Computed values

crystal, symmetry, system, experiment, method, remark, magnetic moment per atom [μB/atom]
LaFeO3, R-3c, spins 90° spiral, "LaFeO3 (orthorhombic perovskite, Pnma): saturation moment per atom 0.0088 μB (single crystal, in a saturating field, weak ferromagnetic moment of canted antiferromagnet, bulk)", PBEsol, -, 0.0
W3VS3Se5, P3m1, -, -, GAM, -, 0.1
Pd3Cr, No. 139, under 7.5 GPa, -, PBEsol, -, 0.6
ReWNb2S8, No. 25, in the Nb2WReSe8 lattice, -, HSE06, -, 0.1
FeRh5, No. 123, -, -, PBEsol, not the ground state, 0.4
VCoSb, F-43m, spins parallel, "VCoSb (C1b, F-43m): saturation moment per atom 0.06 μB (annealed at 850 C, weak itinerant ferromagnet, static magnetization)", r²SCAN, -, 0.3
CoPdNi4, C2/m, -3% uniaxial strain along [100], -, r²SCAN, -, 0.9
FeCaSi2, No. 63, -, -, r²SCAN, -, 0.0